First-principles data

Nb2MnRh9 (P4/mmm, tetragonal)
functional: DFT (r2SCAN)
average Bader charge of Nb: 1.51 e
average Bader charge of Mn: 0.90 e
average Bader charge of Rh: -0.43 e

Ta4ZnB (P4/mcc)
functional: DFT (r2SCAN)
average Bader charge of Ta: 0.61 e
average Bader charge of Zn: -0.89 e
average Bader charge of B: -1.56 e

Na3Tl4AgI8 (R-3m)
functional: r2SCAN+rVV10
average Bader charge of Na: 0.86 e
average Bader charge of Tl: 0.58 e
average Bader charge of Ag: 0.43 e
average Bader charge of I: -0.67 e

C6H4BO2Cl (C2/c, monoclinic)
functional: r2SCAN+rVV10
average Bader charge of C: 0.15 e
average Bader charge of H: 0.08 e
average Bader charge of B: 2.30 e
average Bader charge of O: -1.37 e
average Bader charge of Cl: -0.74 e

NaTlBaO3 (C2/c, monoclinic)
functional: DFT (r2SCAN)
average Bader charge of Na: 0.86 e
average Bader charge of Tl: 1.38 e
average Bader charge of Ba: 1.57 e
average Bader charge of O: -1.27 e

CsAuBr2Cl6 (P1, triclinic)
functional: r2SCAN+rVV10
average Bader charge of Cs: 0.89 e
average Bader charge of Au: 0.83 e
average Bader charge of Br: 0.15 e
average Bader charge of Cl: -0.34 e

C24H32N2O4 (P-1, triclinic)
functional: r2SCAN+rVV10
average Bader charge of C: 0.22 e
average Bader charge of H: 0.07 e
average Bader charge of O: -1.18 e
average Bader charge of N: -1.29 e

Li3GaAs2 (Ibam, orthorhombic)
functional: DFT (r2SCAN)
average Bader charge of Li: 0.88 e
average Bader charge of Ga: 0.52 e
average Bader charge of As: -1.58 e

CrRh2Pd (P4/mmm, tetragonal)
functional: DFT (r2SCAN)
average Bader charge of Cr: 0.89 e
average Bader charge of Rh: -0.40 e
average Bader charge of Pd: -0.10 e

Zn4OF6 (P6_3mc, hexagonal)
functional: DFT (r2SCAN)
average Bader charge of Zn: 1.48 e
average Bader charge of O: -1.20 e
average Bader charge of F: -0.78 e

Y4GaTe2S (P2/m, monoclinic)
functional: r2SCAN+rVV10
average Bader charge of Y: 1.68 e
average Bader charge of Ga: -2.17 e
average Bader charge of Te: -1.44 e
average Bader charge of S: -1.65 e

BaSr2In2O6 (I4/mmm, tetragonal)
functional: DFT (r2SCAN)
average Bader charge of Ba: 1.55 e
average Bader charge of Sr: 1.61 e
average Bader charge of In: 1.83 e
average Bader charge of O: -1.41 e